Simulation summary

* NbMoWPt₂Si₆ in P1, no. 1, P1 order with 0% unlike pairs: optB88-vdW (remark: doubtful: the average over energy may be far from the value at the Fermi level itself, and can even change the other way) DOS near E_F (about ±0.4 eV) 0.474 states/eV per atom
* La2Hf2SiO9 in C2/m: r2SCAN meta-GGA computed E_g 4.72 eV
* Mn₂RuGa in P4/mmm, no. 123: DFT (PBEsol) (remark: not the ground state) orbital moment m_orb of the most strongly magnetic element 0.025 Bohr magnetons
* Ba₂SO in C2/m, no. 12, P2/m order with 25% unlike pairs: SevenNet-l3i5 (machine-learned potential) mean atomic volume 26.7 Å³ per atom
* TaCo in Immm, no. 71: rSCAN (remark: doubtful: it includes the strain energy of another functional's geometry) formation energy -0.10 eV atom⁻¹
* alpha-WB in I41/amd, +4.5% uniaxial strain along [100], other dimensions held: DFT (PBEsol) DOS near E_F (about ±0.2 eV) 0.320 states/eV per atom, strain energy 33.34 meV atom⁻¹, uniaxial stress (tension positive) 22.13 GPa
* Ir₂PtPd in P4/mmm, no. 123, on the lattice of Ir2PtNi: HSE06 hybrid DFT DOS near E_F (about ±0.2 eV) 0.738 states/eV per atom, Fermi velocity averaged over the Fermi surface 5.532 10⁵ m/s
* TiAgCuAl in F4̄3m, no. 216: r2SCAN meta-GGA formation energy -0.16 eV atom⁻¹